Formula	Case	Method	Remark	Result
amorphous InGaZnO4 with a low mass density of 5.24 g cm⁻³	Zn atom (bonded to 3 O; 3.88 Å from the defect) at an O vacancy holding one H (charge -1; as H on metal; the missing O was bonded to 1 Ga and 2 Zn; nearest metals Zn at 1.6 Å, Ga at 1.7 Å, Zn at 2.1 Å, Zn at 2.8 Å and Zn at 3.7 Å)	LAK on r²SCAN geometries	such values missed their lab check; a learned potential made the glass; it may ionize in a larger cell; metals trap two of the electrons, and in HSE06 such forms are almost never as stable as charge +1	⁶⁷Zn quadrupolar coupling constant C_Q 52.4 MHz
amorphous In-Zn-O with In:Zn = 1:3	Zn atom (bonded to 4 O; 2.66 Å from the defect) at an O vacancy (charge 0; the missing O was bonded to 2 In and 1 Zn; nearest metals Zn at 1.6 Å, In at 1.9 Å, In at 2.3 Å, Zn at 2.7 Å and Zn at 3.1 Å)	DFT (r2SCAN)	such values missed their lab check; a learned potential made the glass; it may ionize in a larger cell	⁶⁷Zn quadrupolar coupling constant C_Q 18.9 MHz; EFG tensor asymmetry 0.71
amorphous mixed oxide of indium, gallium and zinc in the atomic proportions 1:4:1	Zn atom (bonded to 4 O at 1.91 to 2.04 Å), quenched, defect-free, sample ID 2	LAK on r²SCAN geometries	such values missed their lab check; a learned potential made the glass	⁶⁷Zn quadrupolar coupling constant C_Q 25.7 MHz
amorphous mixed oxide of indium, gallium and zinc in the atomic proportions 1:1:2	Zn atom (bonded to 4 O; 3.39 Å from the defect) at an O vacancy holding one H (charge +1; as H on metal; the missing O was bonded to 1 In, 1 Ga and 2 Zn; nearest metals Zn at 1.6 Å, In at 2.0 Å, Ga at 2.5 Å, Zn at 3.1 Å and Zn at 3.3 Å)	DFT (r2SCAN)	such values missed their lab check; a learned potential made the glass; includes a lasting rearrangement of the glass	⁶⁷Zn quadrupolar coupling constant C_Q 25.1 MHz; EFG tensor asymmetry 0.10